Relaxed structures from a DFT study of interstitial H near the interface of SiO2 on the polar faces of Al0.25Ga0.75N

They can include metastable forms and reference structures, such as a clean host or a free molecule. Learned potentials proposed many of the starting structures, and made any amorphous part.

A periodic cell (Al40Ga118H13N150O146Si66, net moment 1 μB), relaxed in HSE06:
533
Lattice="11.0371 11.4701 0 -11.9201 11.4701 0 0.8757 -0.6175 24.9292" pbc="T T T"
N 2.301 8.833 0.45
N -2.986 7.178 0.503
N -9.177 8.839 0.457
N -3.422 18.65 0.485
N -6.859 11.06 0.602
N 4.625 11.058 0.592
N -2.079 4.155 0.695
N 3.296 5.713 0.724
N 0.16 6.441 0.712
N -6.056 7.931 0.697
N 5.425 7.928 0.689
N -2.516 15.626 0.684
N -5.678 16.361 0.749
N 2.855 17.184 0.722
N -0.277 17.914 0.708
N -0.724 9.559 0.847
N 5.797 16.361 0.754
N -1.11 1.134 0.943
N 1.032 3.391 0.862
N -3.699 10.318 0.854
N 7.782 10.319 0.851
N -10.044 11.883 0.887
N 1.437 11.876 0.874
N -1.548 12.605 0.934
N -4.697 13.372 0.877
N 6.779 13.372 0.879
N 0.594 14.86 0.853
N -1.164 21.032 0.852
N -7.787 14.165 0.972
N 3.69 14.162 0.96
Ga -1.186 7.709 1.238
Ga -7.385 9.296 1.225
Ga 4.094 9.295 1.214
Ga -3.889 16.878 1.245
Ga -1.624 19.181 1.232
Ga -0.327 4.696 1.346
Ga -3.452 5.406 1.259
Ga 1.921 7.028 1.268
Ga -4.262 8.51 1.316
Ga 7.22 8.508 1.303
Al -10.427 10.063 1.289
Al 1.052 10.058 1.283
Ga -8.178 12.317 1.323
Ga 3.302 12.314 1.312
Ga -0.764 16.166 1.337
Ga 1.482 18.501 1.268
Ga -2.471 2.392 1.414
Ga 2.786 3.972 1.434
Al 5.02 6.17 1.376
Al -1.993 10.854 1.433
Al 9.485 10.853 1.438
Ga -5.129 11.553 1.357
Ga 6.349 11.552 1.354
Ga -2.909 13.863 1.407
Ga 2.346 15.443 1.429
Al 4.577 17.642 1.382
Al 0.588 1.654 1.47
Al 0.151 13.122 1.46
Ga -6.01 14.64 1.506
Ga 5.463 14.639 1.508
N -3.449 5.448 3.246
N -1.208 7.717 3.214
N -7.374 9.225 3.222
N 4.102 9.224 3.215
N 1.1 9.979 3.2
N -3.889 16.916 3.233
N -1.648 19.187 3.21
N 0.657 21.45 3.204
N 0.621 1.644 3.331
N -0.315 4.689 3.29
N 5.003 6.215 3.275
N 1.969 7.009 3.255
N -4.323 8.482 3.261
N 7.155 8.482 3.25
N -2.037 10.793 3.305
N 9.439 10.793 3.311
N -5.151 11.557 3.305
N 6.327 11.558 3.304
N -8.197 12.322 3.293
N 3.282 12.324 3.285
N 0.184 13.113 3.321
N -2.949 13.875 3.348
N -0.752 16.159 3.28
N 4.561 17.688 3.281
N 1.53 18.481 3.251
N 2.803 3.996 3.366
N 8.526 13.876 3.356
N -6.014 14.674 3.416
N 5.462 14.676 3.418
N 2.364 15.469 3.362
Ga 1.026 3.437 3.948
Ga -2.094 4.21 3.926
Al 3.259 5.747 3.907
Ga 0.161 6.48 3.873
Ga -2.97 7.22 3.893
Al -6.059 7.986 3.869
Al 5.418 7.985 3.856
Al 2.381 8.754 3.877
Ga -0.701 9.499 3.854
Ga -3.821 10.273 3.911
Ga 7.653 10.271 3.906
Ga -6.909 11.016 3.921
Ga 4.566 11.017 3.911
Ga -9.973 11.795 3.875
Ga 1.506 11.796 3.87
Ga -1.599 12.592 3.92
Ga 9.876 12.593 3.925
Ga -7.801 14.122 3.947
Ga 3.675 14.124 3.946
Ga 0.587 14.907 3.942
Ga -2.53 15.679 3.917
Al -5.603 16.444 3.916
Al 5.873 16.446 3.924
Al 2.817 17.22 3.911
Ga -0.275 17.949 3.867
Ga -3.412 18.687 3.88
Al 1.941 20.225 3.879
Ga -1.142 20.968 3.857
Ga -4.713 13.342 3.965
Ga 6.762 13.343 3.967
N 3.228 5.75 5.809
N 0.18 6.448 5.847
N -2.962 7.242 5.844
N -6.07 8.023 5.778
N 5.405 8.02 5.766
N 2.398 8.732 5.803
N -0.711 9.508 5.8
N -9.99 11.807 5.819
N 1.492 11.807 5.815
N -5.602 16.438 5.81
N 5.877 16.442 5.819
N 2.786 17.227 5.813
N -0.253 17.916 5.837
N -3.409 18.707 5.827
N 1.959 20.204 5.798
N -1.156 20.978 5.805
N 0.988 3.442 5.879
N -2.046 4.213 5.873
N -3.86 10.305 5.864
N 7.609 10.305 5.864
N -6.888 11.002 5.885
N 4.586 11.005 5.875
N -1.606 12.58 5.853
N 9.867 12.584 5.862
N -4.734 13.307 5.897
N 6.741 13.31 5.902
N -7.813 14.114 5.886
N 3.666 14.117 5.886
N 0.552 14.912 5.872
N -2.482 15.683 5.862
Ga 2.777 3.954 6.449
Al -0.305 4.694 6.447
Al 1.922 6.975 6.412
Ga -1.183 7.742 6.448
Al 4.136 9.249 6.436
Ga 1.048 10.027 6.435
Ga -2.053 10.779 6.435
Ga 9.417 10.78 6.427
Ga -2.942 13.865 6.445
Al -0.739 16.164 6.443
Al 1.484 18.456 6.426
Ga -1.626 19.195 6.427
Ga 0.615 21.49 6.437
Ga 0.61 1.618 6.458
Ga -3.408 5.464 6.516
Ga 5.006 6.241 6.493
Ga -4.31 8.505 6.489
Ga 7.166 8.495 6.471
Al -7.347 9.246 6.452
Al -5.159 11.553 6.472
Al 6.309 11.557 6.465
Ga -8.229 12.304 6.476
Ga 3.249 12.31 6.472
Ga 0.168 13.091 6.456
Ga 8.528 13.869 6.451
Ga -6.029 14.652 6.483
Ga 5.446 14.658 6.488
Ga 2.335 15.432 6.455
Ga -3.847 16.926 6.504
Ga 4.562 17.716 6.505
N -0.31 4.663 8.332
N 1.925 6.948 8.315
N -0.74 16.132 8.324
N 1.485 18.443 8.329
N 0.633 1.577 8.408
N 2.803 3.911 8.387
N -1.211 7.767 8.393
N -4.348 8.477 8.449
N 7.118 8.465 8.434
N -7.313 9.218 8.362
N 4.172 9.224 8.351
N 1.056 10.083 8.396
N -2.045 10.764 8.369
N 9.408 10.773 8.37
N -5.161 11.573 8.362
N 6.292 11.58 8.359
N -8.264 12.343 8.433
N 3.22 12.352 8.433
N 0.2 13.046 8.396
N -2.948 13.851 8.361
N 8.518 13.857 8.376
N -6.065 14.688 8.437
N 5.415 14.695 8.444
N 2.368 15.393 8.39
N -1.663 19.204 8.36
N 0.615 21.549 8.389
N -3.453 5.44 8.47
N 5.053 6.235 8.489
N -3.897 16.9 8.453
N 4.612 17.71 8.497
Ga 0.108 6.461 8.919
Ga 2.373 8.753 8.887
Ga 7.609 10.269 8.946
Ga 9.854 12.582 8.932
Al -7.811 14.136 8.934
Al 3.667 14.149 8.941
Ga -0.323 17.928 8.927
Ga 1.024 3.395 9.015
Ga -2.076 4.167 9.019
Ga 3.274 5.674 9.023
Ga -3.826 10.278 8.988
Ga -6.914 11.023 9
Ga 4.548 11.03 9.011
Al -9.991 11.812 9.026
Al 1.494 11.827 9.013
Ga -1.618 12.569 8.955
Ga -4.715 13.371 9.01
Ga 6.747 13.373 9.018
Ga 0.588 14.859 9.018
Ga -2.508 15.631 9.002
Ga 2.822 17.164 9.041
Ga 1.929 20.241 8.972
Ga -1.155 20.969 8.984
Ga -2.974 7.238 9.098
Al -6.058 8.002 9.148
Al 5.412 7.996 9.137
Ga -0.712 9.533 9.056
Al -5.605 16.409 9.131
Al 5.869 16.42 9.141
Ga -3.421 18.694 9.083
N 0.147 6.485 10.84
N 2.349 8.675 10.815
N -7.842 14.173 10.778
N 3.643 14.181 10.786
N -0.29 17.955 10.847
N -2.055 4.095 10.937
N -3.787 10.289 10.9
N 7.62 10.284 10.873
N -1.62 12.584 10.856
N 9.846 12.583 10.878
N -2.488 15.572 10.911
N 1.908 20.186 10.912
N -1.187 20.987 10.921
N 0.972 3.321 10.97
N 3.198 5.707 11.014
N -2.941 7.233 11.038
N -6.942 11.014 10.972
N 4.51 11.006 11.015
N 1.521 11.833 10.959
N -9.991 11.858 10.964
N -4.661 13.377 10.954
N 6.801 13.369 10.967
N 0.554 14.777 10.957
N 2.75 17.198 11.028
N -3.422 18.692 11.02
Al 1.869 6.942 11.144
N -6.11 8.066 11.119
N 5.33 8.069 11.131
N -0.663 9.572 11.051
N -5.613 16.387 11.093
N 5.868 16.394 11.104
Ga 9.394 10.776 11.248
Al 1.424 18.447 11.206
Al 0.541 1.555 11.446
Ga -8.172 12.41 11.363
Ga 3.311 12.44 11.406
Ga -0.295 4.691 11.515
Ga 1.159 10.025 11.541
Ga -2.052 10.833 11.525
Ga -5.137 11.58 11.503
Ga 6.321 11.58 11.542
Al 0.104 13.015 11.521
Al -2.897 13.836 11.529
Al 8.55 13.834 11.54
Ga -0.722 16.141 11.496
Ga 2.748 3.874 11.644
Al 3.918 9.307 11.638
Ga -6.098 14.534 11.582
Ga 5.373 14.55 11.599
Ga -3.327 5.41 11.672
Ga -1.152 7.74 11.719
Ga -4.255 8.542 11.675
Ga 7.205 8.529 11.675
Al -7.497 9.32 11.692
Ga 2.297 15.362 11.653
Ga -3.762 16.862 11.661
Ga -1.621 19.202 11.689
Ga 0.59 21.473 11.726
Ga 4.975 6.207 11.79
Ga 4.527 17.697 11.8
O 2.63 9.645 13.087
O -6.755 13.527 13.055
O 4.723 13.521 13.076
O 0.169 1.026 13.22
H 2.759 3.741 13.171
O -0.092 5.197 13.244
H -0.922 7.854 13.236
O -0.171 12.465 13.15
O -2.59 13.621 13.222
O 8.838 13.597 13.243
H 2.361 15.21 13.173
O -0.509 16.577 13.237
H -1.423 19.321 13.207
O -8.263 9.623 13.264
O -4.983 11.356 13.267
O 6.524 11.383 13.303
O -2.77 5.266 13.388
O -3.89 8.922 13.438
O 7.566 8.924 13.427
O -3.194 16.719 13.37
O 5.003 6.098 13.623
O -2.349 11.061 13.63
O 4.548 17.575 13.63
H 0.887 0.702 13.779
Si -1.591 12.575 13.914
Si -3.918 10.423 13.998
Si 7.471 10.376 14.1
O 9.023 11.07 14.056
Si 9.679 12.561 14.088
Si -1.381 5.293 14.192
Si -1.802 16.68 14.176
Si 2.947 9.301 14.694
Si -6.637 13.737 14.66
Si 4.828 13.76 14.684
O 3.374 7.759 14.753
Si -8.216 9.195 14.832
O 4.219 10.248 14.909
O -5.456 14.857 14.86
O 5.952 14.945 14.854
O 2.829 19.069 14.915
Si 4.212 6.389 14.993
Si 3.754 17.756 15.021
O -1.239 4.051 15.219
O -1.392 6.595 15.192
O 3.331 14.085 15.211
O -8.112 14.197 15.169
O -1.713 15.449 15.22
O 2.646 16.585 15.223
O -1.764 17.989 15.163
O 3.068 5.253 15.251
O -6.814 9.797 15.305
O -0.779 1.528 15.514
O -6.302 12.419 15.519
O -1.275 12.909 15.461
O 6.791 10.339 15.579
O -4.344 10.589 15.553
O 5.316 12.526 15.598
O 1.24 3.252 15.683
O 0.761 14.644 15.698
Si 2.779 3.773 15.834
O 1.769 9.517 15.782
O -9.441 9.63 15.836
Si 2.294 15.145 15.85
Si 5.308 10.941 15.875
O -4.081 17.023 15.94
Si -0.328 3.03 16.029
O -3.684 5.584 15.954
Si -5.893 10.925 15.965
Si -0.811 14.388 16.003
Si -4.718 15.516 16.142
Si 6.738 15.54 16.14
O 5.143 6.555 16.348
Si -2.512 6.683 16.339
Si -2.887 18.118 16.295
O -6.336 6.441 16.367
O 8.746 8.253 16.502
O -2.858 8.264 16.61
O -0.887 21.133 16.614
O -0.623 9.705 16.744
O 7.808 14.481 16.727
O -3.717 14.441 16.816
Si 0.643 20.897 17.147
Si 0.922 9.407 17.176
O -5.909 15.729 17.223
Si 9.584 9.392 17.311
O 5.61 15.67 17.296
O 3.046 3.812 17.404
O 4.799 10.591 17.359
O 2.561 15.25 17.42
Si -2.06 9.405 17.458
O -6.191 10.742 17.524
O -0.765 3.11 17.592
O 8.702 10.739 17.56
O -1.224 14.494 17.577
Si 5.67 5.765 17.696
Si 5.221 17.177 17.739
O -1.96 6.179 17.777
O -2.954 10.719 17.81
O -2.369 17.654 17.757
O 1.046 7.956 17.937
O 0.733 19.445 17.915
Si -2.324 2.971 18.082
Si -2.758 14.421 18.132
O 1.467 10.547 18.215
O -9.988 10.58 18.237
O 7 6.284 18.515
O -4.5 6.263 18.561
O 4.453 5.661 18.746
Si 3.189 4.643 18.759
O 8.526 13.04 18.834
Si 2.721 16.083 18.772
O 3.998 17.083 18.775
O -1.944 20.403 18.818
O 1.882 5.573 18.949
O -1.619 8.896 18.935
Si 4.967 11.021 18.907
Si 8.094 11.493 18.885
Si -3.406 17.255 18.935
Si -2.984 5.766 18.965
O -2.911 13.068 18.979
O 1.437 17.042 18.984
O -2.823 4.151 19.085
Si -6.408 11.116 19.065
O 6.517 11.387 19.053
O -3.236 15.647 19.094
Si -3.395 11.547 19.158
O -7.375 12.417 19.171
O 4.116 12.379 19.171
Si 1.412 7.082 19.279
Si 1.015 18.575 19.28
O -4.943 11.556 19.538
Si 1.298 11.102 19.741
O 3.422 3.473 19.835
O 4.527 9.734 19.813
O -6.963 9.788 19.84
Si -10.189 11.127 19.76
O 2.968 14.91 19.841
O 1.695 12.654 19.938
O 2.14 1.207 19.973
O 2.644 7.841 19.992
O 2.247 19.313 20.018
Si 3.171 13.334 20.098
Si -8.307 13.367 20.111
Si 10.012 9.857 20.156
O -0.218 10.843 20.185
O 8.694 10.77 20.204
O 11.233 10.903 20.176
O -2.504 6.475 20.327
O 0.159 6.86 20.304
Si -1.456 9.826 20.26
O -2.938 17.987 20.288
O -0.27 18.41 20.282
O -2.717 10.8 20.427
Si -8.157 9.144 20.735
Si 3.322 9.118 20.714
O -9.297 10.286 20.809
O 2.219 10.293 20.788
Si -1.225 7.106 21.096
Si -1.668 18.627 21.06
O -1.832 20.219 21.308
O -1.322 8.696 21.383
O -7.582 13.399 21.549
O 3.887 13.372 21.54
O -6.16 11.229 22.137
O 5.371 11.234 22.097
O 3.655 8.66 22.242
O -7.817 8.688 22.264
O -1.344 6.45 22.606
Si 4.809 12.634 22.614
Si -6.681 12.65 22.634
O -1.783 17.964 22.569
O 5.371 4.21 23.229
O 1.579 7.301 23.249
O -5.311 8.638 23.176
O 6.155 8.639 23.172
O 4.928 15.683 23.227
O 0.015 4.264 23.302
O -0.433 15.762 23.291
O 2.329 16.18 23.347
O 1.139 18.788 23.253
O -1.276 1.917 23.395
O -2.691 4.103 23.395
O 2.77 4.702 23.35
O -4.065 6.26 23.41
O -5.479 13.421 23.403
O -1.7 13.398 23.379
O 5.992 13.42 23.397
O -3.128 15.583 23.387
O -4.504 17.735 23.395
O 1.549 0.88 23.526
Ga -5.461 10.372 23.548
Ga 6.031 10.377 23.531
O 1.117 12.339 23.514
O 4.688 6.616 23.551
O -2.73 8.331 23.573
O 8.74 8.338 23.564
Si 2.715 8.374 23.552
O -1.144 10.356 23.646
O -3.719 10.906 23.593
O 7.773 10.911 23.585
O 4.247 18.091 23.554
Si 2.273 19.86 23.564
Ga 1.204 5.563 23.688
Si -2.51 6.747 23.694
O -9.462 9.871 23.693
O 2.018 9.855 23.677
O 10.346 10.349 23.65
Ga -4.89 15.197 23.731
Ga 6.584 15.195 23.735
Ga 0.767 17.048 23.683
Si -2.947 18.225 23.671
Si -1.264 3.46 23.808
Si 6.163 7.236 23.842
O 3.7 12.103 23.751
O -7.8 12.15 23.773
Si -1.7 14.94 23.797
Ga -0.196 0.595 23.892
Si 4.218 5.08 23.851
Si -5.316 7.237 23.85
Ga -0.632 12.068 23.884
Si 3.776 16.555 23.85
Si -2.615 9.856 24.016
Si 8.872 9.858 24.013
Si 2.283 11.404 24.046
Si -9.202 11.421 24.06
H 1.935 2.751 24.768
H 0.099 9.038 24.757
H -3.864 12.724 24.783
H 7.618 12.728 24.785
H 1.5 14.222 24.759
H -0.342 20.517 24.762
H -6.816 13.586 24.89
H 4.668 13.585 24.878
